First-principles data

compound & space group & case & theory & remark & result \\
\hline
cleavage of chain-like *C6 into 2 *CCC on the Si-terminated (110) facet of Mo$_{3}$Si & - & chain-C6: a chain of bare carbon atoms & RPBE//rev-vdW-DF2 & not checked against measurements & reaction energy (each species adsorbed separately) 0.71 eV \\
a-InGaO (In:Ga = 1:1) & - & Ga atom (bonded to 4 O; 3.64 Å from the defect) at an O vacancy holding two H (charge +2; as one H on metal and a hydroxyl; the missing O was bonded to 2 In and 1 Ga; nearest metals Ga at 1.9 Å, In at 2.3 Å, In at 2.3 Å, Ga at 3.6 Å and In at 3.7 Å) & HSE06 on r2SCAN geometries & such values missed their lab check; a learned potential made the glass & quadrupole coupling C_Q of ⁷¹Ga -10.2 MHz \\
low-density a-InGaZnO$_{4}$ containing one V_O, ρ = 5.24 g cm⁻³ & - & simulation cell of 168 atoms, sample ID 3, Fermi level at the conduction band bottom, energies vs. ½O$_{2}$ & DD-PBE0 & a learned potential made the glass; not checked against measurements & formation energy at the most stable site (charge 0) 2.26 eV \\
gaseous GeOF2⁺ & - & doublet, cation of: difluorooxogermanium & ωB97X-D3(BJ) & - & harmonic wavenumber (mode 1 of 6 in ascending order) 184 cm-1; harmonic wavenumber (mode 2 of 6 in ascending order) 214 cm-1; harmonic wavenumber (mode 3 of 6 in ascending order) 218 cm-1; harmonic wavenumber (mode 4 of 6 in ascending order) 758 cm-1; harmonic wavenumber (mode 5 of 6 in ascending order) 870 cm-1; harmonic wavenumber (mode 6 of 6 in ascending order) 894 cm-1 \\
polar orthorhombic (Pca21) Hf$_{0.5}$Zr$_{0.5}$O$_{2}$ with Y on 6.25% of the cation sites and compensating vacancies on 1.56% of the O sites & - & (111)-oriented film at -2% biaxial strain, single Hf$_{15}$Zr$_{15}$Y$_{2}$O$_{63}$ special quasirandom structure & r²SCAN & not checked against measurements & mean static permittivity (at fixed strain) 22.6; static permittivity normal to the film (at fixed strain) 23.4; mean optical permittivity 4.80; static permittivity along the long axis a (at fixed strain) 19.4; static permittivity along b (at fixed strain) 23.6; static permittivity along the polar axis c (at fixed strain) 24.8 \\
gas-phase dissociation MoCp(CO)2(NO)⁺ → MoCp(CO)(NO)⁺ + CO & - & - & ωB97M-V//ωB97X-D3(BJ) & not checked against measurements; far from the other functionals; the double hybrid and the other functionals disagree & dissociation energy at 0 K 1.56 eV \\
niobium disilicide (NbSi$_{2}$) & No. 180 & Ge at the Si position & LAK + defect scattering theory & not checked against measurements & residual resistivity in the dilute limit (averaged over directions) 0.906 μΩ cm per at.% \\
gas-phase ligand-exchange reaction SiHCl$_{3}$ + Al(CH$_{3}$)$_{3}$ → SiCl$_{3}$CH$_{3}$ + AlH(CH$_{3}$)$_{2}$ & - & - & transition-state theory with Eckart tunneling on PW6B95-D3(BJ)//ωB97X-D3(BJ) & not checked against measurements & log10 of the rate constant in cm³ molecule⁻¹ s⁻¹ (100 °C, high-pressure limit) -25.8; log10 of the rate constant in cm³ molecule⁻¹ s⁻¹ (200 °C, high-pressure limit) -23.6; log10 of the rate constant in cm³ molecule⁻¹ s⁻¹ (300 °C, high-pressure limit) -22.1; log10 of the rate constant in cm³ molecule⁻¹ s⁻¹ (400 °C, high-pressure limit) -21.1 \\
the gas-phase abstraction Rh(EtCp)(chd) + H → Rh(cyclo[C(CHCH3)CHCHCHCH])(chd) + H2 & - & chd: 1,3-cyclohexadiene & transition-state theory with Eckart tunneling on PBE0-D3(BJ)//ωB97X-D3(BJ) & not checked against measurements & log10 of the rate constant in cm³ molecule⁻¹ s⁻¹ (100 °C, high-pressure limit) -10.9; log10 of the rate constant in cm³ molecule⁻¹ s⁻¹ (200 °C, high-pressure limit) -10.8; log10 of the rate constant in cm³ molecule⁻¹ s⁻¹ (300 °C, high-pressure limit) -10.7; log10 of the rate constant in cm³ molecule⁻¹ s⁻¹ (400 °C, high-pressure limit) -10.6 \\
periodic anatase TiO$_{2}$/SnO$_{2}$ (100) heterostructure & - & 1 and 1 cation planes in turn, stress-free, space group Pmma, the ideal anatase cell's axes, single domain at 0 K and fixed strain & LDA & the same calculation in r2SCAN+rVV10 missed its lab check & permittivity between fields of ±1 MV/cm (normal to the layers) 48.9; polarization induced by 1 MV/cm (normal to the layers) 4.24 μC/cm²; energy density stored at 1 MV/cm (normal to the layers) 2.07 J/cm³ \\
EtI adsorbed on amorphous Al2O3 with 7.2 OH per nm² & - & adsorbed as the whole molecule, 0.90 per square nanometre & RPBE-D3//r2SCAN+rVV10 & not checked against measurements; one small patch, and a learned potential made the glass; the surface is metastable, as it has a lower form & adsorption energy (negative if bound) -0.67 eV \\
the fcc Rh(111) / 1 atomic plane of bcc Mo(110) / fcc Rh(111) junction & - & listed from the bottom up, matched at 6:5:6 surface cells, strained by up to 3%, each crystal's close-packed rows turned from the last one's by 19° then 19°, the two leads twinned & r²SCAN & an idealized interface; a layer is distorted or partly rebuilt & interlayer spacing (between the lower Rh and the Mo) 2.16 Å; shortest Rh-Mo distance (between the lower Rh and the Mo) 2.62 Å \\
the gas-phase reaction [GaI]2 → 2 GaI & - & - & a collision-limit estimate on ωB97M-V//PBE0-D3(BJ) & not checked against measurements & log10 of an upper bound on the high-pressure rate constant in s⁻¹ (200 °C) 8.8; log10 of an upper bound on the high-pressure rate constant in s⁻¹ (300 °C) 10.1; log10 of an upper bound on the high-pressure rate constant in s⁻¹ (400 °C) 11.0 \\
conversion of the ring species cyclo[CH$_{2}$CH$_{2}$CH$_{2}$CH$_{2}$CH$_{2}$]* to cyclo[CH$_{2}$CH$_{2}$CH$_{2}$CH$_{2}$CH]* with release of H* onto Cu(111) & - & - & r2SCAN+rVV10//rev-vdW-DF2 & not checked against measurements & reaction energy (each species adsorbed separately) 0.79 eV \\
aluminium arsenide (AlAs) & - & La at the Al position, charge q = 0, n$_{def}$ = 1×10²⁰ cm⁻³ & PBEsol (partly with r2SCAN force constants) + T-matrix and Boltzmann transport & the same calculation in r2SCAN missed its lab check; from a small supercell, whose images affect the defect strongly & mean phonon-defect scattering rate from the force-constant change alone (0.5 THz) 0.60 ns⁻¹; mean phonon-defect scattering rate from the force-constant change alone (1 THz) 110 ns⁻¹; mean phonon-defect scattering rate from the force-constant change alone (1.5 THz) 57 ns⁻¹; mean phonon-defect scattering rate from the force-constant change alone (2 THz) 81 ns⁻¹; mean phonon-defect scattering rate from the force-constant change alone (3 THz) 71 ns⁻¹; mean phonon-defect scattering rate from the force-constant change alone (4 THz) 52 ns⁻¹ \\
wurtzite AlN with In on 4.17% of the cation sites and Lu on 4.17% of the cation sites & - & stress-free, one quasi-random Al44In2Lu2N48 cell & PBEsol & - & longitudinal sound speed along c at open circuit 9.53 km/s \\
CH3C(C)N adsorbed on Mo(321) & - & - & rev-vdW-DF2 & - & shortest bond from adsorbate C to surface Mo 2.14 Å; shortest bond from adsorbate N to surface Mo 1.94 Å; longest C-C bond length within the adsorbate 1.50 Å; C-H bond length within the adsorbate 1.10 Å; C-N bond length within the adsorbate 1.37 Å \\
titanium trialuminide (TiAl$_{3}$) & No. 139 & [100](010) slip, cut between adjacent atomic planes with a spacing of 1.91 Å & RPBE on r2SCAN geometries & not checked against measurements & unstable stacking fault energy (relaxed only along the normal) 2002 mJ/m² \\
uncovered (111) face of iridium & - & Si atom (in C3H9Si; bonded to 3 C, and to Ir of the surface) of reacted SiHMe3 (split into C3H9Si (on Ir) and H (on Ir)), θ = 0.98 nm⁻² & r2SCAN on r2SCAN+rVV10 geometries & other products may be lower & Bader charge of Si (ground state) 2.53 e; Bader charge of Si (with the core hole, counting its charge) 1.45 e; adsorbate's gain of Bader electrons with the core hole (which overstates the charge transfer) 1.01 \\
carborundum (SiC) & No. 186 & slip by 1/3[$\bar{1}$100] on the (0001) plane, 4H polytype, glide set, n = 2×10²⁰ cm⁻³ (free electrons) & r²SCAN & - & slip vector length 1.777 Å \\
amorphous InGaZnO_x (In/Ga/Zn molar ratio 1/3/2) & - & Ga atom (bonded to 4 O; 3.59 Å from the defect) at interstitial H (charge -1; as H on metal; nearest metals Ga at 1.6 Å, Zn at 1.8 Å, Ga at 3.0 Å, Ga at 3.3 Å and Zn at 3.4 Å) & r²SCAN & not checked against measurements; a learned potential made the glass; usually not the lowest form at this charge; without the cell's charged background, about 0.2 eV higher per unit of positive charge; with the core hole its sign may differ & initial-state Ga 1s binding-energy shift (relative to its element's mean in the defect-free film) -0.40 eV; initial-state Ga 1s binding-energy shift (relative to the same atom without the defect) 0.00 eV \\
amorphous InGaZnO_x (In/Ga/Zn molar ratio 3/1/2) & - & In atom (bonded to 6 O at 2.13 to 2.40 Å), quenched structure 7, no defects & LAK on r2SCAN geometries & such values missed their lab check, which had only other elements; a learned potential made the glass & quadrupole coupling C_Q of ¹¹⁵In 207 MHz \\
amorphous SiO$_{2}$ with one OH group per six Si atoms (Si$_{36}$O$_{75}$H$_{6}$ model) & - & one Ne atom, at the bottleneck of one cell, in a ring of 7 Si and 7 O atoms, centered 2.01 Å from the nearest atom of the unperturbed glass, shortest contact Ne–H 2.16 Å & transition-state theory on r2SCAN+rVV10 & not checked against measurements; the glass is a bond-switching model; uncertain by an order of magnitude or more; a real film may be far more permeable & log10 of the permeability in mol/(m s Pa) (that cell's, dilute gas, 25 °C) -22.2; log10 of the permeability in mol/(m s Pa) (that cell's, dilute gas, 200 °C) -19.1; log10 of the permeability in mol/(m s Pa) (that cell's, dilute gas, 400 °C) -17.6 \\
tetragonal (P42/nmc) ZrO2 with Ga on 3.12% of the cation sites and F on 1.56% of the anion sites & - & stress-free, one quasi-random Zr31GaO63F cell & r2SCAN+rVV10 & not checked against measurements & calculated band gap (counting any defect levels) 4.63 eV \\
polar orthorhombic (Pca21) HfO$_{2}$ with Pb on 6.25% of the cation sites and compensating vacancies on 3.12% of the O sites & - & relaxed lattice parameters and positions (zero stress), one Hf$_{30}$Pb$_{2}$O$_{62}$ SQS, no configurational averaging & r2SCAN+rVV10 & - & mean Bader charge of Pb 1.36 e; mean Bader charge of Hf 2.72 e; mean Bader charge of O -1.36 e \\
Re-for-Mo substitution in a freestanding 2H-phase MoS$_{2}$ monolayer & - & - & HSE06 & r2SCAN+rVV10 and HSE06 give different structures; such sites, shapes and spins missed their lab check & distance from the Re atom to its nearest neighbour, S (charge 0) 2.35 Å; Bader charge of the Re atom (charge 0) 1.05 e \\
GaAs(110), with one OH on each top Ga and one H on each top As & - & etch step *Ga + *AsH2 + HCl(g) → *Ga-Cl + AsH3(g) (HCl turning AsH2 into AsH3; once the site has reacted with 1 HCl), 1.35 nm² cell & RPBE//r2SCAN+rVV10 & not checked against measurements; a barrierless path may exist; a better way to the gas may need less; a higher saddle may lie on the way; a lower path may exist; a surface atom is also pulled from its site; other bonds change too; the saddle covers only a later part of the step; the surface is metastable, as it has a lower form & overall barrier (largest rise from any state to a later one, desorption included) 0.94 eV \\
gas-phase reaction V(vinyl)4 → V(vinyl)3 + vinyl & - & - & ωB97M-V//PBE0-D3(BJ) & not checked against measurements & bond dissociation enthalpy at 298 K 201.5 kJ/mol; Gibbs energy of reaction at 298 K and 1 bar 151 kJ/mol; Gibbs energy of reaction at 500 K and 1 bar 115 kJ/mol; Gibbs energy of reaction at 700 K and 1 bar 79 kJ/mol \\
Al(N(CH$_{3}$)$_{2}$)F$_{2}$ bound to the Al termination of γ-TiAl(110) & - & - & r2SCAN+rVV10//rev-vdW-DF2 & the same calculation in rev-vdW-DF2 missed its lab check on binding energies; the slab's lower magnetic state isn't used & harmonic free energy of adsorption at 10 Pa (200 °C) -1.39 eV; harmonic free energy of adsorption at 10 Pa (300 °C) -1.10 eV; harmonic free energy of adsorption at 10 Pa (400 °C) -0.82 eV \\
WOBr$_{3}$* dissociation to WOBr$_{2}$* + Br* at the (110) surface of tungsten & - & - & rev-vdW-DF2 & the barrier may be too low, as DFT didn't follow the whole path; the path may not begin at the reactant's pose; DFT didn't follow the whole path & W-Br distance in the transition state (breaking bond) 2.78 Å; magnitude of the transition state's imaginary frequency (rigid slab) 12 cm-1; net Bader charge on the adsorbate in the transition state -1.55 e; zero-point correction to the forward barrier -0.01 eV \\
one chromium atom on an unsupported, defect-free monolayer of 1T-ZrS$_{2}$ & - & adatom at its adsorption site, supercell with 48 sheet atoms & HSE06+rVV10 on r2SCAN+rVV10 geometries & - & highest filled level relative to the vacuum (on the atom's side) -5.17 eV; lowest empty level relative to the vacuum (on the atom's side) -4.84 eV \\
elemental silicon (Si) & - & N-S pair (N$_{Si}$–S$_{Si}$), charge +1, C3v symmetry, local vibrational mode: the only one, 2-fold degenerate & r²SCAN & - & harmonic wavenumber 677 cm-1; harmonic wavenumber (64-site cell, one k-point) 683 cm-1; harmonic wavenumber (¹⁵N in place of ¹⁴N at the defect's N) 659 cm-1 \\